Computed values

We ran DFT-PBEsol on (La, Al) co-substituted perovskite SrTiO₃ (1 La on Sr sites and 1 Al on Ti sites per 4 formula units) (lowest arrangement found, (110) film clamped to the lattice of SrRuO3, space group P1, pseudocubic axes a ≤ b) (remark: the same calculation in r2SCAN+rVV10 missed its lab check; functionals disagree on how polar it is; for one orientation of the dopants; the cell is polar, so this may be a frozen ferroelectric's response; r2SCAN+rVV10 missed a lab check of how strain shifts anatase's soft mode; omits the quantum motion that keeps real SrTiO3 non-polar) and found that its soft-mode frequency along a is 83 cm-1, its soft-mode frequency along b is 97 cm-1, its soft-mode frequency along c is 134 cm-1, its soft-mode share of the ionic permittivity along a is 0.40, its soft-mode share of the ionic permittivity along b is 0.16 and its soft-mode share of the ionic permittivity along c is 0.28.

When Sr₄Ti₃O₁₀ in the Ruddlesden-Popper structure ((001) film clamped to the lattice of SrMoO3, space group Aea2, the ideal Ruddlesden-Popper cell's axes a ≤ b) is calculated with DFT-PBEsol (remark: the same calculation in r2SCAN+rVV10 missed its lab check; the cell is polar, so this may be a frozen ferroelectric's response; r2SCAN+rVV10 missed a lab check of how strain shifts anatase's soft mode), the soft-mode frequency along a is 115 cm-1, the soft-mode frequency along b is 115 cm-1, the soft-mode frequency along c is 173 cm-1, the soft-mode share of the ionic permittivity along a is 0.12, the soft-mode share of the ionic permittivity along b is 0.12 and the soft-mode share of the ionic permittivity along c is 0.28.

We ran DFT (LDA) on rutile-phase TiO₂ containing 1 Nd and 1 Ta in place of Ti atoms per 8 formula units (minimum-energy configuration among those examined, no residual stress, sp. gr. P1, rutile parent-cell axes (a ≤ b)) (remark: the same calculation in r2SCAN+rVV10 missed its lab check; functionals give different forms of the rutile cell; the cell is polar, so this may be a frozen ferroelectric's response; undoped rutile TiO2 comes out much too soft) and found that its soft-mode frequency along a is 30 cm-1, its soft-mode frequency along b is 30 cm-1, its soft-mode frequency along c is 30 cm-1, its soft-mode share of the ionic permittivity along a is 0.25, its soft-mode share of the ionic permittivity along b is 0.43 and its soft-mode share of the ionic permittivity along c is 0.24.

We ran r2SCAN+rVV10 on rutile TiO2 with 3 Ga for Ti and 3 Ta for Ti in 8 formula units (one quasi-random cell, stress-free, space group Imm2, the ideal rutile cell's axes a ≤ b) (remark: this method missed its lab check; undoped rutile TiO2 comes out much too soft) and found that its soft-mode frequency along a is 66 cm-1, its soft-mode frequency along b is 66 cm-1, its soft-mode frequency along c is 274 cm-1, its soft-mode share of the ionic permittivity along a is 0.12, its soft-mode share of the ionic permittivity along b is 0.12 and its soft-mode share of the ionic permittivity along c is 0.12.

When the perovskite phase of LaErO₃ (space group Pnma, zero stress, pseudocubic axes with a ≤ b ≤ c) is calculated with DFT-PBEsol (remark: the same calculation in r2SCAN+rVV10 missed its lab check), the soft-mode frequency along a is 123 cm-1, the soft-mode frequency along b is 123 cm-1, the soft-mode frequency along c is 68 cm-1, the soft-mode share of the ionic permittivity along a is 0.22, the soft-mode share of the ionic permittivity along b is 0.22 and the soft-mode share of the ionic permittivity along c is 0.67.

We ran r2SCAN+rVV10 on perovskite SrTiO3 with 1 La for Sr and 1 Al for Ti in 4 formula units (lowest arrangement found, (001) film at +1% biaxial strain, space group P1, pseudocubic axes a ≤ b) (remark: this method missed its lab check; for one orientation of the dopants; the cell is polar, so this may be a frozen ferroelectric's response; r2SCAN+rVV10 missed a lab check of how strain shifts anatase's soft mode; omits the quantum motion that keeps real SrTiO3 non-polar) and found that its soft-mode frequency along a is 57 cm-1, its soft-mode frequency along b is 37 cm-1, its soft-mode frequency along c is 159 cm-1, its soft-mode share of the ionic permittivity along a is 0.23, its soft-mode share of the ionic permittivity along b is 0.10 and its soft-mode share of the ionic permittivity along c is 0.10.

We ran DFT-PBEsol on rutile TiO2 with 3 Sc for Ti and 1 interstitial Sc in 12 formula units (lowest arrangement found, stress-free, space group P1, the ideal rutile cell's axes a ≤ b) (remark: the same calculation in r2SCAN+rVV10 missed its lab check; the rutile cell can't hold a distortion that may lower it; undoped rutile TiO2 comes out much too soft) and found that its soft-mode frequency along a is 88 cm-1, its soft-mode frequency along b is 200 cm-1, its soft-mode frequency along c is 72 cm-1, its soft-mode share of the ionic permittivity along a is 0.11, its soft-mode share of the ionic permittivity along b is 0.17 and its soft-mode share of the ionic permittivity along c is 0.22.

We ran r2SCAN+rVV10 on Ba₃Ti₂O₇ in the Ruddlesden-Popper structure ((001) film, -2% epitaxial strain, I4/mmm phase, ideal RP cell axes, a ≤ b) (remark: this method missed its lab check; r2SCAN+rVV10 missed a lab check of how strain shifts anatase's soft mode) and found that its soft-mode frequency along a is 84 cm-1, its soft-mode frequency along b is 84 cm-1, its soft-mode frequency along c is 140 cm-1, its soft-mode share of the ionic permittivity along a is 0.49, its soft-mode share of the ionic permittivity along b is 0.49 and its soft-mode share of the ionic permittivity along c is 0.23.

When an anatase TiO₂ supercell of 12 formula units with 2 Mg and 4 Ta substituting for Ti (energetically most favorable arrangement found, stress-free (P1̄), referred to the ideal anatase cell with a ≤ b) is calculated with r2SCAN+rVV10 (remark: this method missed its lab check), the soft-mode frequency along a is 122 cm-1, the soft-mode frequency along b is 104 cm-1, the soft-mode frequency along c is 339 cm-1, the soft-mode share of the ionic permittivity along a is 0.12, the soft-mode share of the ionic permittivity along b is 0.11 and the soft-mode share of the ionic permittivity along c is 0.22.

We ran r2SCAN+rVV10 on (Mg, H) co-doped rutile TiO₂ (1 Ti-site Mg and 2 interstitial H in 16 f.u.) (most stable configuration found, fully relaxed, P1̄ symmetry, ideal rutile axes, a ≤ b) (remark: this method missed its lab check; the rutile cell can't hold a distortion that may lower it; functionals disagree on whether it's polar; undoped rutile TiO2 comes out much too soft) and found that its soft-mode frequency along a is 142 cm-1, its soft-mode frequency along b is 70 cm-1, its soft-mode frequency along c is 49 cm-1, its soft-mode share of the ionic permittivity along a is 0.33, its soft-mode share of the ionic permittivity along b is 0.24 and its soft-mode share of the ionic permittivity along c is 0.43.

When a rutile TiO₂ supercell (16 formula units) containing 1 oxygen vacancy and 2 Al substituting for Ti (lowest-energy configuration found, (101) film strained 50% of the way to the RuO₂ lattice, space group P1, ideal rutile axes) is calculated with DFT (LDA) (remark: the same calculation in r2SCAN+rVV10 missed its lab check; the rutile cell can't hold a distortion that may lower it; for one orientation of the dopants; the cell is polar, so this may be a frozen ferroelectric's response; r2SCAN+rVV10 missed a lab check of how strain shifts anatase's soft mode; undoped rutile TiO2 comes out much too soft), the soft-mode frequency along a is 88 cm-1, the soft-mode frequency along b is 88 cm-1, the soft-mode frequency along c is 62 cm-1, the soft-mode share of the ionic permittivity along a is 0.32, the soft-mode share of the ionic permittivity along b is 0.28 and the soft-mode share of the ionic permittivity along c is 0.61.

We ran r2SCAN+rVV10 on perovskite BaTiO3 with 1 Al for Ti and 1 Ta for Ti in 8 formula units (lowest arrangement found, stress-free, space group Cm, pseudocubic axes a ≤ b ≤ c) (remark: this method missed its lab check; the cell is polar, so this may be a frozen ferroelectric's response) and found that its soft-mode frequency along a is 149 cm-1, its soft-mode frequency along b is 149 cm-1, its soft-mode frequency along c is 182 cm-1, its soft-mode share of the ionic permittivity along a is 0.15, its soft-mode share of the ionic permittivity along b is 0.15 and its soft-mode share of the ionic permittivity along c is 0.13.

When rock-salt MgO with 4 Be for Mg in 16 formula units (one quasi-random cell, (001) film at -1% biaxial strain, space group P1, pseudocubic axes a ≤ b) is calculated with r2SCAN+rVV10 (remark: this method missed its lab check; r2SCAN+rVV10 missed a lab check of how strain shifts anatase's soft mode), the soft-mode frequency along a is 399 cm-1, the soft-mode frequency along b is 406 cm-1, the soft-mode frequency along c is 409 cm-1, the soft-mode share of the ionic permittivity along a is 0.08, the soft-mode share of the ionic permittivity along b is 0.07 and the soft-mode share of the ionic permittivity along c is 0.08.

When perovskite SrTiO3 with 3 La for Sr and 3 Al for Ti in 8 formula units (one quasi-random cell, stress-free, space group P1, pseudocubic axes a ≤ b ≤ c) is calculated with DFT-PBEsol (remark: the same calculation in r2SCAN+rVV10 missed its lab check; omits the quantum motion that keeps real SrTiO3 non-polar), the soft-mode frequency along a is 96 cm-1, the soft-mode frequency along b is 38 cm-1, the soft-mode frequency along c is 160 cm-1, the soft-mode share of the ionic permittivity along a is 0.11, the soft-mode share of the ionic permittivity along b is 0.19 and the soft-mode share of the ionic permittivity along c is 0.32.

We ran DFT-PBEsol on a rutile cell of 8 TiO₂ formula units with substitution of 1 Y for Ti and 1 Cl for O (lowest-energy configuration found, relaxed to zero stress, space group Cm, parent rutile axes with a ≤ b) (remark: the same calculation in r2SCAN+rVV10 missed its lab check; the cell is polar, so this may be a frozen ferroelectric's response; undoped rutile TiO2 comes out much too soft) and found that its soft-mode frequency along a is 58 cm-1, its soft-mode frequency along b is 58 cm-1, its soft-mode frequency along c is 152 cm-1, its soft-mode share of the ionic permittivity along a is 0.56, its soft-mode share of the ionic permittivity along b is 0.51 and its soft-mode share of the ionic permittivity along c is 0.13.

When perovskite SrTiO₃ with 2 substitutional Y_Ti and 1 V_O in 4 formula units (min-energy config. found, stress = 0, SG Pm, axes a_pc ≤ b_pc ≤ c_pc) is calculated with DFT (LDA) (remark: the same calculation in r2SCAN+rVV10 missed its lab check; omits the quantum motion that keeps real SrTiO3 non-polar), the soft-mode frequency along a is 151 cm-1, the soft-mode frequency along b is 244 cm-1, the soft-mode frequency along c is 144 cm-1, the soft-mode share of the ionic permittivity along a is 0.12, the soft-mode share of the ionic permittivity along b is 0.29 and the soft-mode share of the ionic permittivity along c is 0.23.

We ran DFT-PBEsol on perovskite SrZrO3 with 6 Ba for Sr in 8 formula units (one quasi-random cell, stress-free, space group P21/m, pseudocubic axes a ≤ b ≤ c) (remark: the same calculation in r2SCAN+rVV10 missed its lab check) and found that its soft-mode frequency along a is 72 cm-1, its soft-mode frequency along b is 78 cm-1, its soft-mode frequency along c is 110 cm-1, its soft-mode share of the ionic permittivity along a is 0.18, its soft-mode share of the ionic permittivity along b is 0.13 and its soft-mode share of the ionic permittivity along c is 0.11.

When anatase TiO₂ with 1 Ti replaced by Hf in a supercell of 8 formula units ((101) film at +2% biaxial strain, space group P1, the ideal anatase cell's axes) is calculated with DFT (LDA) (remark: the same calculation in r2SCAN+rVV10 missed its lab check; the cell is polar, so this may be a frozen ferroelectric's response; r2SCAN+rVV10 missed a lab check of how strain shifts anatase's soft mode), the soft-mode frequency along a is 122 cm-1, the soft-mode frequency along b is 26 cm-1, the soft-mode frequency along c is 288 cm-1, the soft-mode share of the ionic permittivity along a is 0.13, the soft-mode share of the ionic permittivity along b is 0.64 and the soft-mode share of the ionic permittivity along c is 0.25.

When Sr₃Ti₂O₇ in the Ruddlesden-Popper structure ((001) film clamped to the lattice of SrRuO3, space group I4/mmm, the ideal Ruddlesden-Popper cell's axes a ≤ b) is calculated with r2SCAN+rVV10 (remark: this method missed its lab check; r2SCAN+rVV10 missed a lab check of how strain shifts anatase's soft mode), the soft-mode frequency along a is 87 cm-1, the soft-mode frequency along b is 87 cm-1, the soft-mode frequency along c is 199 cm-1, the soft-mode share of the ionic permittivity along a is 0.41, the soft-mode share of the ionic permittivity along b is 0.41 and the soft-mode share of the ionic permittivity along c is 0.30.

We ran DFT-PBEsol on TiO₂ crystallized in the anatase phase ((101) film coherently strained by -1% in plane, C2/m, crystal frame of undistorted anatase) (remark: the same calculation in r2SCAN+rVV10 missed its lab check; r2SCAN+rVV10 missed a lab check of how strain shifts anatase's soft mode) and found that its soft-mode frequency along a is 211 cm-1, its soft-mode frequency along b is 247 cm-1, its soft-mode frequency along c is 334 cm-1, its soft-mode share of the ionic permittivity along a is 0.84, its soft-mode share of the ionic permittivity along b is 0.74 and its soft-mode share of the ionic permittivity along c is 0.99.

We ran DFT (LDA) on anatase TiO₂ with 1 Ti replaced by Si in a supercell of 8 formula units ((001) film, +2% epitaxial strain, P4̄2m phase, ideal anatase axes, a ≤ b) (remark: the same calculation in r2SCAN+rVV10 missed its lab check; r2SCAN+rVV10 missed a lab check of how strain shifts anatase's soft mode) and found that its soft-mode frequency along a is 122 cm-1, its soft-mode frequency along b is 122 cm-1, its soft-mode frequency along c is 232 cm-1, its soft-mode share of the ionic permittivity along a is 0.17, its soft-mode share of the ionic permittivity along b is 0.17 and its soft-mode share of the ionic permittivity along c is 0.12.

We ran DFT-PBEsol on perovskite SrTiO₃ with 1 Sr replaced by Ba in a supercell of 4 formula units ((001) film, 0% epitaxial strain, Pm phase, pseudocubic setting a ≤ b) (remark: the same calculation in r2SCAN+rVV10 missed its lab check; for one orientation of the dopants; the cell is polar, so this may be a frozen ferroelectric's response; r2SCAN+rVV10 missed a lab check of how strain shifts anatase's soft mode; omits the quantum motion that keeps real SrTiO3 non-polar) and found that its soft-mode frequency along a is 88 cm-1, its soft-mode frequency along b is 88 cm-1, its soft-mode frequency along c is 88 cm-1, its soft-mode share of the ionic permittivity along a is 0.11, its soft-mode share of the ionic permittivity along b is 0.11 and its soft-mode share of the ionic permittivity along c is 0.61.

When (Y, F) co-substituted perovskite BaTiO₃ (1 Y on Ti sites and 1 F on O sites per 8 formula units) (lowest-energy configuration found, zero stress, space group P1, pseudocubic axes with a ≤ b ≤ c) is calculated with DFT (LDA) (remark: the same calculation in r2SCAN+rVV10 missed its lab check; the cell is polar, so this may be a frozen ferroelectric's response), the soft-mode frequency along a is 148 cm-1, the soft-mode frequency along b is 155 cm-1, the soft-mode frequency along c is 146 cm-1, the soft-mode share of the ionic permittivity along a is 0.22, the soft-mode share of the ionic permittivity along b is 0.18 and the soft-mode share of the ionic permittivity along c is 0.18.

When a rutile TiO₂ supercell (16 formula units) containing 1 oxygen vacancy and 1 Sr substituting for Ti (lowest-energy configuration found, relaxed to zero stress, space group Cm, parent rutile axes with a ≤ b) is calculated with DFT-PBEsol (remark: the same calculation in r2SCAN+rVV10 missed its lab check; the rutile cell is partly reconstructed; the rutile cell can't hold a distortion that may lower it; the cell is polar, so this may be a frozen ferroelectric's response; undoped rutile TiO2 comes out much too soft), the soft-mode frequency along a is 60 cm-1, the soft-mode frequency along b is 60 cm-1, the soft-mode frequency along c is 77 cm-1, the soft-mode share of the ionic permittivity along a is 0.27, the soft-mode share of the ionic permittivity along b is 0.27 and the soft-mode share of the ionic permittivity along c is 0.14.